SrRhPdP2 (space group No. 119), (100) surface, 4.1 Å thin film by DFT (r2SCAN) -> work function 3.4 eV
Ti2CrRh2CoAl2 (space group No. 115), ruthenium dopant on a rhodium site (site 1 of 2), 1 in every 8 substituted by MACE-MPA-0 (machine-learned potential) -> substitutional energy 0.3 eV
Ti2CF2, two-dimensional (2D) nanosheet by r²SCAN+D3(BJ)-ATM -> density of states within about 0.4 eV of the Fermi energy 0.326 states/eV per atom
Sb4S2SeTe3 (space group No. 8) by vdW-DF-C09 -> directional harmonic mean hole mass ⟨1/mh*⟩⁻¹ 0.273 m₀
Co2Al5 (space group No. 194), arsenic dopant on a cobalt site (12-fold site), 1 in every 8 substituted by DFT (r2SCAN) -> lattice constant a 7.822 Å, lattice parameter c 7.451 Å, mean dopant-site bond length (CN = 12) 2.872 Å, volumetric strain based on volume per atom 4.905 %
stannite Cu2ZnGeTe4, cobalt dopant on a copper site, 1 in every 8 substituted by DFT (LDA) (remark: doubtful: it includes the strain energy of another functional's geometry) -> substitutional energy 1.3 eV
MgCdZnS3 (space group No. 8), neutral interstitial hydrogen, supercell size: 36 atoms, reference: pure elements by PET-OMat-S (machine-learned potential) -> E_form 1.3 eV
Ca2Mg3La (space group P4/mmm) by MACE-MPA-0 (machine-learned potential) -> C44 26.46 GPa, Poisson's ratio from the Hill-averaged bulk and shear moduli 0.249, longitudinal wave speed cL in a polycrystal 4.421 km s⁻¹, transverse sound velocity vt of the polycrystalline aggregate 2.557 km s⁻¹, Debye temperature (elastic) 268.4 K
FrNa2SbS4 (space group No. 121), tin dopant on an antimony site, 1 in every 4 substituted by BEEF-vdW (remark: doubtful: it includes the strain energy of another functional's geometry) -> substitutional energy 0.5 eV
WRh2 (space group No. 141), (101) surface, 7.6 Å thin film by DFT (r2SCAN) -> work function 4.6 eV
MnBiNbO5 (space group No. 1), lead dopant on a bismuth site, 1 in every 4 substituted by WC (remark: doubtful: it includes the strain energy of another functional's geometry) -> substitutional energy -0.6 eV
Fe2Ge (space group No. 189), aluminum dopant on an iron site (12-fold site), 1 in every 18 substituted by DFT (PBEsol) -> density of states within about 0.4 eV of the Fermi energy 0.806 states/eV per atom, spin polarization around the Fermi energy -52.52 %, total spin moment per cell 32.16 μ_B, maximum local spin moment 2.303 μ_B
Y5Ge2O12 (space group C2/m), F substituting for O (site 3 of 4), 1 in 24 by SevenNet-l3i5 (machine-learned potential) -> substitutional energy -3.5 eV
AgIn2Te3I (space group No. 8), (010) surface, 8.9 Å thin film by DFT (PBEsol) -> surface formation energy 0.3 J/m²
LaZnAl (space group C2/m), (001) surface, 10.9 Å film by DFT (r2SCAN) -> density of states within about 0.2 eV of the Fermi energy 0.538 states/eV per atom
Co4PdSe8 (space group No. 119), neutral selenium vacancy (4-fold site), 26-atom simulation cell by DFT (r2SCAN) -> density of states within about 0.4 eV of the Fermi energy 0.553 states/eV per atom
Ga3PAs2 (space group Cc) by DFT (r2SCAN) -> atomic volume 22 Å^3/atom
BaYCu2Ge2 (space group No. 164), neutral interstitial oxygen, 24-atom simulation cell by optB88-vdW -> density of states within about 0.4 eV of the Fermi energy 0.379 states/eV per atom
Y2PdAg (space group No. 123) by r²SCAN+SOC -> density of states within about 0.4 eV of the Fermi energy 0.658 states/eV per atom
RbTlI2 (space group No. 166), (10-10) surface, 7.2 Å thin film by HLE16 -> valence band maximum below the vacuum level 5.3 eV
HfSn4SSe9 (space group No. 8), two-dimensional (2D) nanosheet, 1 layer thick by EV93 (remark: doubtful) -> valence band maximum below the vacuum level 5.6 eV
AuAlS2 (space group No. 13) by DFT (LDA) -> theoretical minimum direct energy gap 1.673 eV
MnCr2O8 (space group P-3), sheet, 1 layer by DFT (r2SCAN) -> CBM effective mass 2.45 m₀
CaCoPdGe2 (space group No. 119), (100) surface, 8.1 Å thin film by DFT (PBEsol) -> work function 4.0 eV
Sc2FeCo3 (space group No. 166), hafnium dopant on a scandium site, 1 in every 8 substituted by DFT (r2SCAN) -> lattice constant a 4.968 Å, lattice parameter c 11.68 Å, mean dopant-site bond length (CN = 16) 2.902 Å, volumetric strain based on volume per atom -0.180 %
TiCu7Al5 (space group No. 5), zinc dopant on an aluminum site (next to 6 Cu), 1 in every 10 substituted by hybrid DFT (HSE06) -> substitutional energy 0.6 eV
Ge10Si5C (space group No. 6), neutral germanium vacancy (site 6 of 10), supercell size: 64 atoms, reference: pure elements by PET-MAD-S 1.6 (machine-learned potential) -> E_form 2.3 eV
zinc hexafluorostannate (ZnSnF6) (space group No. 148), (10-10) surface, 7.6 Å thin film by DFT (r2SCAN) -> surface formation energy 0.8 J/m²
Ni2AuIn2 (space group P4/mbm), (100) surface, 3.4 Å film by r²SCAN+rVV10 -> work function 4.2 eV
GaAlTe3 (space group No. 9), (010) surface, 18.9 Å thin film by HLE17 -> conduction band minimum below the vacuum level 5.2 eV
NaI3O8 (space group P-4), P substituting for O (site 4 of 4), 3.12% P by DFT (LDA) -> total spin moment per cell 1 μ_B, maximum local spin moment 0.312 μ_B
wolframite-type MgMoO4 (space group P2/c), Ru substituting for Mg, 1 in 4 by BLYP (remark: doubtful: it includes the strain energy of another functional's geometry) -> substitutional energy 5.5 eV